Computed values

the Σ5 (210)[001] symmetric tilt grain boundary in θ-CuAl2; r2SCAN (remark: may include another fault beside the boundary); minimum Al-Al distance: 2.61 Å; shortest Al-Cu contact: 2.37 Å; minimum Cu-Cu distance: 2.34 Å
the Σ53 (6-41)[11-2] symmetric tilt grain boundary in CsCl-type RhAl; r2SCAN; minimum Al-Al distance: 2.49 Å; shortest Al-Rh contact: 2.36 Å; minimum Rh-Rh distance: 2.69 Å
fcc Cu Σ9 (114)[1-10] symmetrical tilt grain boundary containing Al, substituting for Cu, 3.69 solute atoms per nm²; r2SCAN (remark: a lower structure may exist); minimum Al-Al distance: 2.53 Å; shortest Al-Cu contact: 2.65 Å; increase in normal expansion over the pure, solute-free grain boundary: 0.04 Å
Σ13(510)[001] symmetric tilt GB in fcc Al; r2SCAN; minimum Al-Al distance: 2.60 Å
Σ17 (410)[001] symmetric tilt grain boundary in CsCl-type NiAl; r2SCAN; minimum Al-Al distance: 2.57 Å; shortest Al-Ni contact: 2.39 Å; minimum Ni-Ni distance: 2.36 Å
Al<sub>21</sub>Pd<sub>8</sub> (I4<sub>1</sub>/a); rev-vdW-DF2; minimum Al-Al distance: 2.679 Å; nearest Al–Pd separation: 2.541 Å
Al<sub>2</sub>Pt (Fm-3m), fluorite-type structure, in tension along [100], other stresses relaxed; r2SCAN (remark: past the first instability in r2SCAN); d<sub>min</sub>(Al–Al) at peak stress (neighbor pairs of the unstrained lattice): 2.58 Å; max. Al-Al interatomic distance at max. stress (zero-strain neighbor list): 4.57 Å; min. Pt-Al distance at max. stress (neighbors defined at zero strain): 2.93 Å; longest Pt-Al distance at maximum stress among pairs that are neighbours in the undeformed lattice: 2.93 Å
Al<sub>9</sub>Rh<sub>2</sub> (P2<sub>1</sub>/c); rev-vdW-DF2; minimum Al-Al distance: 2.744 Å; nearest Al–Rh separation: 2.459 Å